We ran r2SCAN on Y2Pt3Si (#166) and found that its calculated band gap with spin-orbit coupling is 0.00 eV.

When Ag3RuF7 (#8) is calculated with HSE06, the calculated least direct gap is 2.59 eV and the calculated band gap with spin-orbit coupling is 2.58 eV.

When BaCuZnSn2 (I-4m2) is calculated with r2SCAN, the unscreened plasma energy of free electrons is 4.50 eV, the least unscreened plasma energy over polarisations is 4.07 eV, the lowest plasmon is 11.68 eV, the sunlight absorbed by an opaque piece is 46 %, the daylight through a 10 nm film is 21 % and the width of hyperbolic range is 0.00 eV.

When NaBi2US6 (R3) is calculated with r²SCAN+rVV10, the electrons per atom (filled shells, Bi 6s) is 1.9, the band centre from the valence band top (filled shells, Bi 6s) is -9.94 eV, the electrons per atom (filled shells, Bi 6p) is 2.1, the electrons per atom (filled shells, U 6d) is 2.6, the electrons per atom (filled shells, U 5f) is 2.8 and the band centre from the valence band top (filled shells, U 5f) is -0.82 eV.